Simulation summary

Crystal & Symmetry & Theory & Elastic constant C33 [GPa] & Elastic constant C44 [GPa] & Poisson's ratio (Hill average) \\
\hline
BaNi$_{3}$Zn$_{2}$ & P6/mmm & DFT-PBEsol & 195.3 & 52.30 & 0.287 \\